Computed values

trigonal BaCo2(PO4)2 (P-3) | r²SCAN+U fit to orders | magnon band width W_mag (fit to spin configurations) 1 meV | θ_CW (fit to energies of magnetic configurations) -10 K | magnon speed from a fit to the energies of magnetic configurations 0.2 km/s
orthorhombic CsCr2F6 (Imma) | r²SCAN+U fit to orders | magnon band width W_mag (fit to spin configurations) 24 meV | θ_CW (fit to energies of magnetic configurations) 75 K | D_sw (energy-mapping method) 23 meV Å²
orthorhombic BaMnCl4 (Cmc2_1) | r²SCAN+U+rVV10 fit to orders | magnon band width W_mag (fit to spin configurations) 9 meV | θ_CW (fit to energies of magnetic configurations) -98 K | magnon speed from a fit to the energies of magnetic configurations 5.8 km/s
tetragonal KMnCl3 (potassium manganese chloride) (I4/mcm) | r²SCAN+U+rVV10 fit to orders | magnon band width W_mag (fit to spin configurations) 14 meV | θ_CW (fit to energies of magnetic configurations) -162 K | magnon speed from a fit to the energies of magnetic configurations 6.6 km/s [experiment: KMnCl3 (tetragonal): Curie-Weiss temperature -122 K]
Tl2NiMnCl6 (P4/mmm) | r²SCAN+U fit to orders | magnon band width W_mag (fit to spin configurations) 116 meV | θ_CW (fit to energies of magnetic configurations) -251 K | magnon speed from a fit to the energies of magnetic configurations 14.1 km/s | MFA antiferromagnetic transition temperature T_N by energy-mapping analysis 366 K
NiPdF6 (R-3) | r²SCAN+U fit to orders | magnon band width W_mag (fit to spin configurations) 7 meV | θ_CW (fit to energies of magnetic configurations) 14 K | D_sw (energy-mapping method) 23 meV Å² [experiment: Curie-Weiss temperature 4 K (LiSbF6 type)]
tetragonal Mn2VO6 (P4_2/mnm), transition: Curie | r²SCAN+U fit to orders | magnon band width W_mag (fit to spin configurations) 319 meV | D_sw (energy-mapping method) 66 meV Å²
cubic rubidium manganese fluoride | r²SCAN+U fit to orders | magnon band width W_mag (fit to spin configurations) 11 meV | θ_CW (fit to energies of magnetic configurations) -116 K | magnon speed from a fit to the energies of magnetic configurations 4.1 km/s | MFA antiferromagnetic transition temperature T_N by energy-mapping analysis 106 K [experiment: Curie-Weiss temperature -119 K (cubic perovskite)]
CoMnO3 (R-3) | r²SCAN+U fit to orders | magnon band width W_mag (fit to spin configurations) 57 meV | θ_CW (fit to energies of magnetic configurations) -159 K
orthorhombic CoF3 (cobalt trifluoride) (Ibam) | r²SCAN+U fit to orders | magnon band width W_mag (fit to spin configurations) 95 meV | θ_CW (fit to energies of magnetic configurations) -812 K | magnon speed from a fit to the energies of magnetic configurations 31.8 km/s | MFA antiferromagnetic transition temperature T_N by energy-mapping analysis 728 K
tetragonal HeCoF3 (P4/mbm) | r²SCAN+U fit to orders | magnon band width W_mag (fit to spin configurations) 105 meV | θ_CW (fit to energies of magnetic configurations) -889 K | magnon speed from a fit to the energies of magnetic configurations 35.1 km/s | MFA antiferromagnetic transition temperature T_N by energy-mapping analysis 809 K
tetragonal CsCoF4 (P4/nmm) | r²SCAN+U fit to orders | magnon band width W_mag (fit to spin configurations) 54 meV | θ_CW (fit to energies of magnetic configurations) -438 K | magnon speed from a fit to the energies of magnetic configurations 22.3 km/s | MFA antiferromagnetic transition temperature T_N by energy-mapping analysis 418 K
VOF (Pca21) | r²SCAN+U fit to orders | magnon band width W_mag (fit to spin configurations) 138 meV | θ_CW (fit to energies of magnetic configurations) 345 K | D_sw (energy-mapping method) 93 meV Å² [experiment: VOF (rutile, P42/mnm): Curie-Weiss temperature -10 K]
orthorhombic RbFeCl3 (Cmmm) | r²SCAN+U+rVV10 fit to orders | magnon band width W_mag (fit to spin configurations) 30 meV | θ_CW (fit to energies of magnetic configurations) -284 K | magnon speed from a fit to the energies of magnetic configurations 13.5 km/s [experiment: RbFeCl3 (6H, P63/mmc): Curie-Weiss temperature -134 K (polycrystal, magnetic susceptibility)]
rhombohedral AgNiF3 (R-3c) | r²SCAN+U fit to orders | magnon band width W_mag (fit to spin configurations) 51 meV | θ_CW (fit to energies of magnetic configurations) -208 K | magnon speed from a fit to the energies of magnetic configurations 17.9 km/s | MFA antiferromagnetic transition temperature T_N by energy-mapping analysis 199 K
BaFe2O4 (Cmc21) | r²SCAN+U fit to orders | magnon band width W_mag (fit to spin configurations) 133 meV | θ_CW (fit to energies of magnetic configurations) -1296 K | magnon speed from a fit to the energies of magnetic configurations 37.0 km/s | MFA antiferromagnetic transition temperature T_N by energy-mapping analysis 1280 K